Computed values

[HSE06 hybrid DFT] Sc6PtCu5 (Cmmm), (010) slab, 20.5 Å film: average DOS within approximately ±0.2 eV of the Fermi level = 0.543 states/eV per atom
[DFT (PBEsol)] Ba3Pt7Cu2 (R-3m), neutral Cu-site vacancy (V_Cu), 36-atom cell, from the pure elements: formation energy = 0.86 eV
[MACE-MPA-0 (machine-learned potential)] Z-phase TaCrN: E_form = -0.81 eV atom⁻¹
[HISS] Pd5CuGa6 (Cmmm), (010) slab, 13.0 Å film: theoretical energy gap = 0.00 eV
[r2SCAN+rVV10] Ca5Zn3 (Fmmm), Cu-on-Zn substitution (Cu_Zn) (8-fold site), 1 in 12: substitution energy E_sub = 0.56 eV
[HSE06 hybrid DFT] ordered Na0.5Li0.5BeAs (P-3m1), neutral As antisite on the Be site (As_Be), 54-atom cell: theoretical largest gap near E_F = 1.309 eV, theoretical occupied-unoccupied gap = 0.000 eV
[DFT-LDA] Ca2Ag3Ga4Al (P-4m2), neutral Ag-site vacancy (V_Ag) (8-fold site), 30-atom cell: average DOS within approximately ±0.4 eV of the Fermi level = 0.452 states/eV per atom
[HSE06 hybrid DFT] CaSi3 (I4/mmm): average DOS within approximately ±0.4 eV of the Fermi level = 0.285 states/eV per atom
[DFT (PBEsol)] ordered In0.6Ga0.4P0.8Sb0.2 (R3m), (11-20) slab, 8.2 Å film: E_vac − E_VBM = 5.06 eV
[HSE06 hybrid DFT] BaCaMgMoO6 (F-43m): E_form = -2.66 eV atom⁻¹
[HSE06 hybrid DFT] B8 AlP, Ge-on-P substitution (Ge_P), 1 in 24 (remark: doubtful: it includes the strain energy of another functional's geometry): substitution energy E_sub = 1.95 eV
[r2SCAN meta-GGA] Co5Cu (P-6m2), (11-20) slab, 4.9 Å film: average DOS within approximately ±0.2 eV of the Fermi level = 0.856 states/eV per atom, spin polarization near the Fermi level = -66.22 %, maximum site-projected spin moment = 2.099 Bohr magnetons
[PBEsol+D3(BJ)] stannite Cu2HgSiTe4 (I-42m), Sn substituting for Hg, 1 in 4: maximum site-projected spin moment = 0.000 Bohr magnetons
[r2SCAN meta-GGA] Ca2Ag3AuGe2S8 (P2): hole conductivity effective mass (directional harmonic mean) = 0.982 m_e
[rev-vdW-DF2] ordered Sn0.5Si1.5GeC (Fmm2), neutral Li interstitial (Li_i), 32-atom cell, from the pure elements (remark: doubtful: it includes the strain energy of another functional's geometry): formation energy = -0.01 eV
[DFT (PBEsol)] Ti2Ge (I4/mcm), (101) slab, 3.9 Å film: average DOS within approximately ±0.2 eV of the Fermi level = 1.515 states/eV per atom
[r2SCAN meta-GGA] Y4BiAs2Se (P2/m), Lu-on-Y substitution (Lu_Y) (next to 3 As, 2 Bi and 1 Se), 1 in 16: average DOS within approximately ±0.4 eV of the Fermi level = 0.263 states/eV per atom
[DFT (PBEsol)] Cs3FeBr5 (I4/mcm): maximum site-projected spin moment = 3.322 Bohr magnetons
[HSE06 hybrid DFT] Zn2OSe (I-42d), (110) slab, 5.4 Å film: E_vac − E_VBM = 6.36 eV
[HSE06 hybrid DFT] Y3Rh2Sn (P4/mmm), (110) slab, 9.5 Å film: average DOS within approximately ±0.2 eV of the Fermi level = 0.592 states/eV per atom
[HLE17] PbO2 (Pnnm): theoretical occupied-unoccupied gap = 0.065 eV
[vdW-DF3-opt1] TiRh5 (Cmmm), (100) slab, 3.8 Å film: E_vac − E_F = 5.01 eV
[r2SCAN meta-GGA] BaPbMgF6 (Cmcm): average electron effective mass = 0.81 m_e
[HSE06 hybrid DFT] CaMg5Se6 (C2/m): theoretical energy gap = 3.04 eV